Calculated properties

N12 Pb1 Si3 Sr2 W3 (P63), temperature: 300 by Boltzmann equation in PET-MAD, on a structure that the potential relaxed and DFT didn't → free path beyond which half of the heat is carried at 300 K by the Boltzmann equation in a learned potential 4.4 nm, lattice thermal conductivity along a at 300 K by the Boltzmann equation in a learned potential 0.94 W/(m K), lattice thermal conductivity along b at 300 K by the Boltzmann equation in a learned potential 0.94 W/(m K), lattice thermal conductivity along c at 300 K by the Boltzmann equation in a learned potential 1.72 W/(m K)
Au1 Cu2 Te6 Y3 (P31m) by r²SCAN → density 6.45 g/cm³, energy above competing phases 56 meV/atom, cohesive energy 4.14 eV/atom
Al3 Cu3 Zn5 (R3m) by r²SCAN → net magnetic moment 0.00 μB per atom
Ni3 Pd1 Zn4 (P4/mmm) by r²SCAN → net magnetic moment 0.00 μB per atom